Calculated properties

Calculations on a defect pair of niobium incorporated on the molybdenum sublattice and a sulfur vacancy in 2H-molybdenum disulfide (2H, expt. lattice, -1 charge state) with DFT-r2SCAN (remark: such values missed their lab check, which had only other elements) yield a Mo 3d core-electron binding energy shift ΔCEBE referenced to defect-free bulk (initial-state model, mean of 2 atoms at a distance of 2.5 Å from the defect centre) of -0.60 eV, a S 2p core-electron binding energy shift ΔCEBE referenced to defect-free bulk (initial-state model, mean of 2 atoms at a distance of 2.5 Å from the defect centre) of -0.65 eV, an initial-state S 2p BE shift vs. pristine bulk (one atom, 2.6 Å from defect center) of -0.80 eV, a S 2p core-electron binding energy shift ΔCEBE referenced to defect-free bulk (initial-state model, mean of 2 atoms at a distance of 3.3 Å from the defect centre) of -0.40 eV, a Mo 3d core-electron binding energy shift ΔCEBE referenced to defect-free bulk (initial-state model, mean of 2 atoms at a distance of 3.4 Å from the defect centre) of -0.45 eV and a S 2p core-electron binding energy shift ΔCEBE referenced to defect-free bulk (initial-state model, mean of 2 atoms at a distance of 3.4 Å from the defect centre) of -0.61 eV.